{"formula": "amorphous InGaZnO4", "case": "Zn atom (bonded to 4 O; 2.84 Å from the defect) at interstitial H (charge -1; as H on metal; nearest metals In at 1.8 Å, Zn at 2.0 Å, In at 2.2 Å, In at 2.7 Å and Zn at 2.8 Å)", "xc": "r2SCAN", "remark": "such values missed their lab check; a learned potential made the glass; usually not the lowest form at this charge", "⁶⁷Zn quadrupolar coupling constant C_Q [MHz]": 26.4, "ηQ": 0.38}